At the r2SCAN+rVV10 level, K4SiSeS3 [P-43n, No. 218] shows a G of 12 GPa and a Young's modulus (Y) of 31 GPa.
At the DFT-PBEsol level, the nickel iridium germanide Ni2Ir3Ge3 [Pbam, No. 55] shows a G of 37 GPa and a Young's modulus (Y) of 104 GPa.
According to r2SCAN+rVV10, Be2TeSe [P4_12_12, No. 92] has a G of 27 GPa and a Young's modulus (Y) of 70 GPa.
At the DFT-r2SCAN level, intermetallic Ni3Cu2Ga5 [P4/mmm, No. 123] shows a G of 40 GPa and a Young's modulus (Y) of 110 GPa.
At the r2SCAN+rVV10 level, PuB6O12 [R-3, No. 148] shows a G of 27 GPa and a Young's modulus (Y) of 70 GPa.
According to DFT-r2SCAN, the ruthenium tin telluride RuSn4Te2 [P-3m1, No. 164] has a G of 12 GPa and a Young's modulus (Y) of 31 GPa.
At the DFT-r2SCAN level, Sr3Hf2O7 [Cmc21] shows a G of 72 GPa and a Young's modulus (Y) of 185 GPa.
At the DFT-r2SCAN level, NaNbO3 [R3c] shows a G of 53 GPa and a Young's modulus (Y) of 138 GPa.